With DFT (r2SCAN), we obtain for an O atom (bonded to 2 In, 1 Ga and 1 Zn; 3.21 Å from the defect) at an O vacancy holding two H (charge +2; as one H on metal and a hydroxyl; the missing O was bonded to 1 In, 1 Ga and 1 Zn; nearest metals In at 2.0 Å, Ga at 2.0 Å, Zn at 2.5 Å, Zn at 2.9 Å and Ga at 2.9 Å) in amorphous phase of InGaZnO4 (3 K/ps quench) (remark: such values missed their lab check; a learned potential made the glass) a ¹⁷O quadrupolar coupling constant C_Q of -2.69 MHz and an electric-field-gradient (EFG) asymmetry η of 0.59.